Simulation summary

Zr₂CO (R3̄m), (0001) surface plane, outermost layer O, subsurface Zr by r²SCAN => WF 5.01 eV
melilite-type Sr₂ZnSi₂O₇, Li_Zn by r2SCAN with HSE06 band edges (remark: further charges may be stable) => luminescence band width at 300 K for capture of an electron by the defect with charge 0 0.84 eV
BN₀.₉₄₆P₀.₀₅₄ (P6₃/mmc), randomly substituted solid solution by r2SCAN+rVV10 (remark: The cell didn't keep the structure that is given, since its atoms moved up to 1.3 Å from their sites, the atoms of one kind of site moved 0.44 Å together and it was strained by 11%, so its values are those of a distorted form; The semilocal gap was 0.07 eV narrower at other k-points than at the end members' valleys, so the gap is too wide by about that) => volume per atom 9.9 Å³/atom
iron silicide Fe₆Si (R3̄m), (0001) surface plane, outermost layer a half layer of Si, subsurface Fe by r²SCAN => WF 4.58 eV
Bi₄GeS₇ (P3̄m1), (0001) surface plane, outermost layer S, subsurface Bi, S and Bi, from the bulk band edges by HSE06 => conduction band minimum below the vacuum level 5.15 eV
Zn2SnSe4 (I-4), interstitial Se by HSE06 (remark: further charges may be stable) => (2+/0) defect level above the top of the valence band 0.58 eV, (2+/0) defect level below the bottom of the conduction band 1.19 eV
Ag₃PS₄ (Pmn2₁), Va_S, site 4b, x/a = 0.22, y/b = 0.66, z/c = 0.57 by HSE06 (remark: further charges may be stable) => (2+/0) defect level above the top of the valence band 0.32 eV, (2+/0) defect level below the bottom of the conduction band 1.92 eV
magnesium hafnium sulfide Mg₆HfS₈ (Fm3̄m), (210) surface plane, outermost layer Mg₄S₄, subsurface Mg₂HfS₄, from the bulk band edges by r²SCAN => conduction band minimum below the vacuum level 3.08 eV
double perovskite La₂MgPtO₆, (111) surface plane, outermost layer O, subsurface 3 O by r²SCAN => empty surface state depth below EC 1.65 eV, isotropic surface stress f (tensile positive) 1.4 N/m
LaZnSn intermetallic (P6₃/mmc), (0001) surface plane, outermost layer Zn, subsurface Sn by r²SCAN => WF 4.74 eV
AcCl3 (P63/m), Mg on Ac's site, in the growth that favours it most by r2SCAN+rVV10 with HSE06 band edges => formation energy at the VBM for charge state +3 1.19 eV, formation energy at the VBM for charge state +1 1.76 eV, formation energy at the VBM for charge state 0 2.46 eV, formation energy at the VBM for charge state -1 4.35 eV
NiFe(PO₄)₂ (R3) by r²SCAN => volume per atom 11.5 Å³/atom
inverse spinel Mg2SnO4 (Imma), interstitial H by DD-RSH-CAM (remark: further charges may be stable) => (1+/1-) defect level above the top of the valence band 5.87 eV, (1+/1-) defect level below the bottom of the conduction band 0.34 eV
ordered Cd₀.₇₅Zn₀.₂₅Te (I4̄2m), Va_Cd⁰, Wyckoff 4d, x = 0, y = 0.5, z = 0.25, cadmium-rich growth conditions by r2SCAN+rVV10 => unrelaxed E_form 3.12 eV, change in total magnetic moment 0.0 μB
Gd6MoO12 (R-3) by r²SCAN => volume per atom 14.1 Å³/atom
Sr₃BN₃ (P4/mmm), B_N, on the 2g position, fractional coordinates 0, 0, 0.34 by r2SCAN with HSE06 band edges (remark: further charges may be stable) => (1-/2-) defect level above the top of the valence band 0.84 eV, (1-/2-) defect level below the bottom of the conduction band 0.48 eV
cesium chromium oxide Cs₆Cr₂O₇ (P2₁/c), (102̄) surface plane, outermost layer CsO, subsurface Cs by r2SCAN+U (remark: The ionisation energy lies outside the usual range, so it may be wrong) => isotropic surface stress f (tensile positive) 0.5 N/m
α-TiNBr (Pmmn), Ti vacancy, in equilibrium with the phases into which the crystal would decompose by r2SCAN+rVV10 with HSE06 band edges => formation energy ΔEf with the Fermi level at the center of the bandgap 5.04 eV
okayamalite (Ca₂SiB₂O₇), Va_Ca by r2SCAN with HSE06 band edges => zero-phonon line energy E_ZPL for capture of an electron by the defect with charge -1 4.85 eV, dFC (electron capture, initial charge state -1) 1.34 eV, average phonon energy for electron capture in charge state -1 98 meV, lower bound on the Huang–Rhys factor S for electron capture in charge state -1 13.7, classical electron capture barrier for charge state -1 2.29 eV, PL peak position for radiative electron capture by the -1 charge state 3.50 eV
Ta2Ge (Pnma), dilute As solute by r²SCAN (remark: it replaces Ge) => E_sol at the solubility limit 0.25 eV, solute relaxation volume -0.2 Å³ per solute atom
Co₇Ga intermetallic (Fm3̄m), (110) surface plane, outermost layer 4 Co, subsurface Co₃Ga by r²SCAN => WF 4.44 eV
Co2VSn (Fm-3m), (111) surface, ending in half a plane of V over Co by r²SCAN => isotropic surface stress f (tensile positive) -1.0 N/m
baddeleyite-type TiO₂, Al_Ti by r2SCAN with HSE06 band edges => luminescence band width at 300 K for capture of an electron by the defect with charge 0 0.55 eV
AgSnO(PO₄) (C2/c), Al_Sn by r2SCAN with HSE06 band edges (remark: further charges may be stable) => zero-phonon line energy E_ZPL for capture of an electron by the defect with charge 0 1.69 eV, dFC (electron capture, initial charge state 0) 0.98 eV, average phonon energy for electron capture in charge state 0 64 meV, lower bound on the Huang–Rhys factor S for electron capture in charge state 0 15.3, classical electron capture barrier for charge state 0 0.13 eV, PL peak position for radiative electron capture by the 0 charge state 0.71 eV
W₂MoSe₂S₄ (P6̄m2), (0001) surface plane, outermost layer S, subsurface W, S and Se by r2SCAN+rVV10 => work of cleavage 15.7 meV/Å², isotropic surface stress f (tensile positive) 0.0 N/m
niobium sulfide Nb₃S₄ (P6₃/m), Va_Nb⁰, Nb-rich regime by r²SCAN => unrelaxed E_form 2.67 eV, change in total magnetic moment 0.0 μB
Hf4CoP (P4/mcc), (100) surface, ending in half a plane of P over Hf by r²SCAN => specific surface energy 1.73 J/m^2
C3H9AsN6O4 (P-1), (011) surface, ending in H over H2O2 by r2SCAN+rVV10 => computed Eg(surface) 4.59 eV
Ca2RuO4 (Pbca), neutral O vacancy, site 8c at 0.19 0.2 0.53, O-rich by r²SCAN => unrelaxed E_form 4.42 eV, change in total magnetic moment 0.0 μB
barium rhodium sulfide Ba₈Rh₃S (R3̄m) by r2SCAN+rVV10 => formation energy per atom -0.53 eV atom⁻¹
MgAs2 (I4122), (211) surface, ending in half a plane of As over Mg, from the bulk band edges by HSE06 => ionization potential 5.69 eV
calcium lanthanum titanium oxide CaLaTi₂O₆ (Pmn2₁), (010) surface plane, outermost layer 2 O, subsurface Ca by r²SCAN => on-site magnetic moment μ of the outermost Ti atoms 0.23 μB